Simulation summary

| Crystal | Space group | Case | Method | Remark | Result |
|---|---|---|---|---|---|
| Sb<sub>2</sub>Se<sub>2</sub>Te | - | two-dimensional crystal | HSE06 | doubtful | ionization potential (IP) 5.17 eV |
| ZnMg<sub>3</sub>O<sub>4</sub> | P3m1, #156 | - | PBE+D4 | - | m<sub>e</sub>* 0.31 m₀ |